DFT results

Formula; Space group; System; Theory; Average nearest-neighbor distance ⟨dNN⟩ [Å]; Geometric slab thickness excluding atomic radii [Å]; Closest atom–atom distance [Å]
MnPtSb; F-43m; (110) surface, 4.4 Å film; PBE; 2.568; 2.554; 2.512
Pb2SSe; No. 31; (100) surface, slab thickness = 4.3 Å; PBEsol; 2.753; 2.157; 2.704
ZnIn2; No. 140; (101) surface, slab thickness = 8.6 Å; PBE; 2.878; 7.381; 2.786
CdSiN2; R3m; (11-20) surface, 6.3 Å film; PBE; 1.821; 5.696; 1.654
beta-copper(I) chloride; -; (10-10) surface, slab thickness = 9.7 Å; PBEsol; 2.261; 7.790; 2.237
SnGeO4; No. 65; (010) surface, slab thickness = 9.8 Å; PBEsol; 1.935; 9.031; 1.849
InAlGaAs3; No. 20; (110) surface, slab thickness = 16.5 Å; PBEsol; 2.517; 15.48; 2.443
nickel (Ni); No. 225; (111) surface, slab thickness = 8.1 Å; PBE; 2.466; 6.034; 2.466